Al4SeS5 [Cm] / rVV10 / Hill-averaged shear modulus G_H: 23.47 GPa / Young's modulus E in the Hill approximation: 59.65 GPa / highest phonon frequency at q = 0 for the cell used in the calculation: 508.5 cm^-1 / energy relative to the composition-weighted average of Al2Se3 and Al2S3 in their P3m1 forms: 1.383 meV/atom / ν (Hill average): 0.271
In3Ga4Sb7 [R3m, #160] / PET-OMat-S+D3(BJ) (machine-learned potential) / Hill-averaged shear modulus G_H: 21.01 GPa / Young's modulus E in the Hill approximation: 54.26 GPa / second-order elastic constant C11: 75.27 GPa / second-order elastic constant C12: 29.28 GPa / second-order elastic constant C13: 24.54 GPa / second-order elastic constant C33: 83.38 GPa
Ca2MgNBi [P4/mmm] / PET-OMAD-S (machine-learned potential) / Hill-averaged shear modulus G_H: 50.76 GPa / Young's modulus E in the Hill approximation: 120.1 GPa / second-order elastic constant C11: 126.9 GPa / second-order elastic constant C12: 15.60 GPa / second-order elastic constant C13: 41.14 GPa / second-order elastic constant C33: 120.7 GPa
ZnCd3Se2Te2 [Amm2, #38] / PET-MAD-S 1.6 (machine-learned potential) / Hill-averaged shear modulus G_H: 16.31 GPa / Young's modulus E in the Hill approximation: 43.53 GPa / ν (Hill average): 0.335 / polycrystalline longitudinal sound velocity: 3.424 km s⁻¹ / v_t (polycrystal): 1.708 km s⁻¹ / θ_D from the mean sound velocity: 183.0 K
ordered Si0.5Ge0.125Sn0.375 [Amm2, #38] / GGA-PBEsol / Hill-averaged shear modulus G_H: 36.48 GPa / Young's modulus E in the Hill approximation: 91.99 GPa / ν (Hill average): 0.261 / empirically estimated Vickers hardness: 5.509 GPa / polycrystalline longitudinal sound velocity: 5.043 km s⁻¹ / v_t (polycrystal): 2.869 km s⁻¹
ScGaAl2N4 [P-42m] / PET-MAD-S 1.6 (machine-learned potential) / Hill-averaged shear modulus G_H: 89.07 GPa / Young's modulus E in the Hill approximation: 229.6 GPa / second-order elastic constant C11: 248.9 GPa / second-order elastic constant C12: 144.2 GPa / second-order elastic constant C13: 147.1 GPa / second-order elastic constant C33: 258.3 GPa
Cd4ZnSe2Te3 [Imm2] / GGA-PBEsol / Hill-averaged shear modulus G_H: 16.10 GPa / Young's modulus E in the Hill approximation: 43.36 GPa / ν (Hill average): 0.346 / polycrystalline longitudinal sound velocity: 3.446 km s⁻¹ / v_t (polycrystal): 1.671 km s⁻¹
RuPt [P4/mmm, #123] / PET-OMAD-S (machine-learned potential) / Hill-averaged shear modulus G_H: 162.6 GPa / Young's modulus E in the Hill approximation: 413.3 GPa / highest phonon frequency at q = 0 for the cell used in the calculation: 206.4 cm^-1 / enthalpy of mixing ΔH_mix with respect to pure Fm-3m platinum and Fm-3m ruthenium: 23.59 meV/atom / ν (Hill average): 0.271 / polycrystalline longitudinal sound velocity: 5.454 km s⁻¹
ScZrBi [P4/nmm, #129] / MACE-MPA-0 (machine-learned potential) / Hill-averaged shear modulus G_H: 23.63 GPa / Young's modulus E in the Hill approximation: 63.82 GPa / second-order elastic constant C11: 90.24 GPa / second-order elastic constant C12: 76.70 GPa / second-order elastic constant C13: 44.87 GPa / second-order elastic constant C33: 125.9 GPa
ZrPbO4 [I-4m2] / GGA-PBEsol / Hill-averaged shear modulus G_H: 23.68 GPa / Young's modulus E in the Hill approximation: 67.49 GPa / second-order elastic constant C11: 243.0 GPa / second-order elastic constant C12: 90.33 GPa / second-order elastic constant C13: 123.1 GPa
RbCa2TaO5 [Immm, #71] / GGA-PBEsol / Hill-averaged shear modulus G_H: 61.48 GPa / Young's modulus E in the Hill approximation: 157.0 GPa / ν (Hill average): 0.277 / polycrystalline longitudinal sound velocity: 6.048 km s⁻¹ / v_t (polycrystal): 3.358 km s⁻¹
W10CuAg [Immm] / PET-OMat-S (machine-learned potential) / Hill-averaged shear modulus G_H: 82.19 GPa / Young's modulus E in the Hill approximation: 222.2 GPa / highest phonon frequency at q = 0 for the cell used in the calculation: 197.5 cm^-1 / energy relative to the composition-weighted average of W5Ag and W5Cu in their Cmmm forms: 0.778 meV/atom / ν (Hill average): 0.352 / polycrystalline longitudinal sound velocity: 4.558 km s⁻¹